Simulation summary

Formula & Theory & Remark & per-path rate constant for interlayer exchange down the step at 25 °C [s⁻¹] & per-path rate constant for interlayer exchange down the step at 100 °C [s⁻¹] & per-path rate constant for interlayer exchange down the step at 250 °C [s⁻¹] & per-path rate constant for interlayer exchange down the step at 400 °C [s⁻¹] \\
\hline
single Ir adatom at an Sn-substituted B-type step of Ir(111), with every second edge atom replaced by Sn & transition-state theory on RPBE with r2SCAN+rVV10's prefactor & the same calculation in r2SCAN+rVV10 missed its lab check on barriers; the adatom is metastable, as it's lower once it enters or rearranges the surface; the added element's arrangement is assumed; the prefactor is assumed, and may be tenfold off & 3.1e+07 & 2.9e+08 & 3.7e+09 & 1.5e+10 \\